Compound & Space group & Case & Functional & Remark & Result \\
\hline
triclinic Zn2La13 & No. 2 & point defect La_{i}^{×}, 30-atom host supercell, La-rich regime & vdW-DF-C09 & doubtful: it includes the strain energy of another functional's geometry & formation energy 0.7 eV \\
monoclinic IrP2 (010) surface & No. 14 & 11.6 Å thick film & rev-vdW-DF2 & - & electron affinity 5.3 eV \\
monoclinic CuAuSr2 (010) surface & No. 11 & 8.9 Å thick film & r2SCAN+SOC & doubtful: it includes the strain energy of another functional's geometry & surface energy 0.6 J/m2 \\
2H AlCu3 martensite & - & point defect Na_{Al}, 12.5% Na doping & PBEsol & - & density of states within about 0.4 eV of the Fermi level 0.305 states/eV per atom \\
Sc2Ge2Se5 & Cm & (010) surface, 5.5 Å film & PBEsol & - & electron affinity 3.6 eV \\
orthorhombic AlPO4 & No. 63 & point defect Sn_{P}, 1 out of 8 & r2SCAN+D3(BJ)-ATM & - & substitution energy 7.1 eV \\
trigonal Al4GaFe7 (10-10) surface & No. 164 & 10.5 Å thick film & r2SCAN & - & computed band gap 0.0 eV \\
trigonal Mo5Nb4 & No. 164 & point defect Ta_{Nb} (next to 8 Mo and 6 Nb), 1 out of 16 & PBEsol & - & density of states within about 0.4 eV of the Fermi level 0.556 states/eV per atom \\
delafossite AlCuO2 & No. 166 & - & PBEsol & - & computed widest gap near the Fermi level 1.946 eV; computed gap between filled and empty levels 1.946 eV \\
monoclinic SnNiCu2O4 & No. 10 & point defect Mg_{Cu} (site 1 of 2), 1 out of 8 & r2SCAN & - & lattice constant a 5.350 Å; lattice constant b 3.165 Å; lattice constant c 6.071 Å; mean distance from the doped site to its 2 nearest neighbours 1.901 Å; change in volume per atom 1.441 % \\
orthorhombic HgCd3S3Te & No. 25 & point defect P_{S} (site 2 of 3), 1 out of 12 & r2SCAN & doubtful: the k-mesh, or the interpolation on it, may be too coarse & net spin moment of the cell 0.333 μB; largest spin moment on one atom 0.063 μB \\
Pu2Pt & Pnma & - & MACE-MPA-0 (machine-learned potential) & - & lowest optical phonon at the zone centre (negative if imaginary) 30.03 cm⁻¹ \\
orthorhombic BaSe3 (001) surface & No. 63 & 8.8 Å thick film & PBEsol & - & electron affinity 3.7 eV \\
orthorhombic perovskite AlScO3 & - & point defect Mn_{Al}, 1 out of 8 & PBEsol+SOC & - & net spin moment of the cell 3.998 μB; largest spin moment on one atom 3.494 μB; largest orbital moment on one atom, in size 0.005 μB \\
orthorhombic K2RbI3 & No. 71 & - & PBEsol & - & bulk modulus 12 GPa \\
monoclinic Sn4TiS9Se & No. 8 & freestanding sheet, 2-layer stack & HSE06+D3(BJ) & - & ionization potential 6.7 eV \\
monoclinic Ta3Ti3Ge4 & No. 5 & point defect Si_{Ge} (site 2 of 3), 1 out of 12 & HSE06 & - & density of states within about 0.4 eV of the Fermi level 0.273 states/eV per atom \\
Ti2NbCN2 & I4mm & - & r2SCAN+rVV10 & - & density of states within about 0.4 eV of the Fermi level 0.336 states/eV per atom \\
tetragonal BeMgSi2As4 & No. 82 & - & optB86b-vdW & doubtful: it includes the strain energy of another functional's geometry & formation energy -0.2 eV/atom \\
orthorhombic Ge5Si9C2 & No. 25 & point defect As_{Ge} (next to 1 C), 1 out of 20 & BEEF-vdW & doubtful: it includes the strain energy of another functional's geometry & substitution energy 0.6 eV \\
Zn3S2Se & P3m1 & As substituting for Se, 1 in 4 & PET-OMat-S (machine-learned potential) & - & substitution energy 1.8 eV \\
tetragonal NiCs2BrCl5 & No. 107 & point defect I_{Cl} (site 1 of 2), 20% I doping & LAK & - & onset of strong absorption (10 per μm) 1.461 eV; refractive index at 193 nm 1.829; extinction coefficient at 193 nm 0.064 \\
orthorhombic Cr2FeO4 & No. 63 & point defect Cr_{Fe}^{×}, supercell size: 42 atoms & HSEsol & - & computed gap between filled and empty levels 2.474 eV; net spin moment of the cell 0.000 μB; largest spin moment on one atom 3.656 μB \\
orthorhombic Zr5Si3 & No. 69 & point defect Ga_{Si} (9-fold site), 1 out of 12 & LDA & - & density of states within about 0.4 eV of the Fermi level 0.983 states/eV per atom \\